First-principles data

Ag2FeCuAs2O8 (P-4) by optB86b-vdW (remark: doubtful: it includes the strain energy of another functional's geometry) => energy of mixing from AgCuAsO4 and AgFeAsO4 in the I-4 structure -5.685 meV/atom